Computed values

At the LAK on r²SCAN geometries level, an O atom (bonded to 2 Ga and 1 Zn; 3.05 Å from the defect) at an O vacancy (charge +2; the missing O was bonded to 2 Ga and 1 Zn; nearest metals Zn at 2.6 Å, Zn at 3.0 Å, Ga at 3.1 Å, Ga at 3.2 Å and Ga at 3.6 Å) in Ga-Zn-O in the amorphous phase (Ga:Zn at. ratio 2:1) (remark: such values missed their lab check; a learned potential made the glass) shows a ¹⁷O quadrupolar coupling constant C_Q of 4.73 MHz. According to r²SCAN-D4//ωB97X-D3(BJ), the gas-phase dissociative electron attachment e⁻ + NbCl4(OSiMe3) → NbCl3(OSiMe3)⁻ + Cl (remark: not checked against measurements) has a thermochemical reaction threshold ΔE(0 K) of 1.65 eV.